Calculated properties

r²SCAN run on orthorhombic ZrSbSe (space group Immm), (100)-oriented surface, 3.8 Å film finished: work function = 3.92 eV
SG4 run on tetragonal Nb4O5 (space group P42/nmc), (001)-oriented surface, 7.2 Å film (remark: doubtful: it includes the strain energy of another functional's geometry) finished: surface energy = 2.11 J/m²
GGA-PBEsol run on CoNi2Cu3Al6 (space group Cmmm), Pt substituting for Ni, 1 in 4 finished: substitution energy = -0.57 eV
HSE run on triclinic Co2Ni5Pt3Cu6 (space group P1) finished: density of states within about 0.4 eV of the Fermi level = 0.260 states/eV per atom, spin polarisation near the Fermi level = -14.77 %, largest spin moment on one atom = 2.286 μB